Calculated properties

Q: What does r²SCAN+rVV10 give for hexagonal BaAlGe in P6_3/mmc?
A: The net moment is 0.00 μB per atom.

Q: What does r2SCAN give for hexagonal YNiSn in P-62m?
A: The net moment is 0.00 μB per atom.

Q: What does r2SCAN give for monoclinic Au5Cd in C2/m?
A: The net moment is 0.00 μB per atom.

Q: What does r²SCAN+rVV10 give for tetragonal YGaO in P4/nmm?
A: The net moment is 0.00 μB per atom.

Q: What does r²SCAN+rVV10 give for monoclinic TlICl in C2/c?
A: The net moment is 0.00 μB per atom.

Task: estimate the r2SCAN result for anti-Ruddlesden–Popper Ba4As2O.
Answer: net moment 0.00 μB per atom

Task: estimate the r²SCAN+rVV10 result for cubic Cs2MgHgBr6 in Fm-3m.
Answer: net moment 0.00 μB per atom

Q: What does r2SCAN give for LiCuZn4 in P-3m1?
A: The net moment is 0.00 μB per atom.

Task: estimate the PBEsol result for orthorhombic cesium lead trifluoride in Ima2.
Answer: net moment 0.00 μB per atom

Q: What does r²SCAN+rVV10 give for orthorhombic Pt2GaAl3 in Immm?
A: The net moment is 0.00 μB per atom.

Q: What does r2SCAN give for tetragonal DyRh2Sn in I4/mmm (remark: 4f moments left out)?
A: The net moment is 0.00 μB per atom.

Q: What does r2SCAN give for NdEr2O3Br3 in P-3m1 (remark: 4f moments left out)?
A: The net moment is 0.00 μB per atom.

Task: estimate the HSE06 result for trigonal Ge2TeO6 in P-31m.
Answer: net moment 0.00 μB per atom

Task: estimate the r2SCAN result for tetragonal zinc silicon phosphide in P-4m2.
Answer: net moment 0.00 μB per atom

Q: What does r2SCAN give for BaPd2Ge2 in I4/mmm?
A: The net moment is 0.00 μB per atom.

Q: What does r2SCAN give for triclinic KVW3O12 in P1?
A: The net moment is 0.00 μB per atom.

Task: estimate the r2SCAN result for cubic Na2AuIn in F-43m.
Answer: net moment 0.00 μB per atom

Q: What does r2SCAN give for Cu8Sn in I4/mmm?
A: The net moment is 0.00 μB per atom.

Q: What does PBEsol give for orthorhombic Th2SbTe5 in Amm2?
A: The net moment is 0.00 μB per atom.

Q: What does r2SCAN give for BaNi2Al9 in P6/mmm?
A: The net moment is 0.00 μB per atom.

Q: What does LDA give for rhombohedral Pt2AuBi2Te2 in R3m?
A: The net moment is 0.00 μB per atom.

Q: What does r²SCAN+rVV10 give for hexagonal LaPdH4 in P-6?
A: The net moment is 0.00 μB per atom.

Task: estimate the r2SCAN result for Mg3Se8 in R-3.
Answer: net moment 0.00 μB per atom

Q: What does HSE06 give for rhombohedral Zn2GaSbO6 in R3?
A: The net moment is 0.00 μB per atom.

Q: What does r²SCAN+rVV10 give for orthorhombic Rb2Te5 in Cmcm?
A: The net moment is 0.00 μB per atom.

Q: What does r²SCAN+rVV10 give for B2 thallous chloride?
A: The net moment is 0.00 μB per atom.

Task: estimate the r2SCAN result for hexagonal SrCuGa in P6_3/mmc.
Answer: net moment 0.00 μB per atom

Q: What does r²SCAN+rVV10 give for tetragonal barium ditelluride in I4/mcm?
A: The net moment is 0.00 μB per atom.

Q: What does PBEsol give for A15 Zr3Sn in Pm-3n?
A: The net moment is 0.00 μB per atom.

Task: estimate the r²SCAN+D4 result for WMoSe2S2 in P-6m2.
Answer: net moment 0.00 μB per atom

Task: estimate the r²SCAN+rVV10 result for cubic sodium tetrathiovanadate in P-43n.
Answer: net moment 0.00 μB per atom

Task: estimate the r2SCAN result for hexagonal RbKCu4Si2 in P-6m2.
Answer: net moment 0.00 μB per atom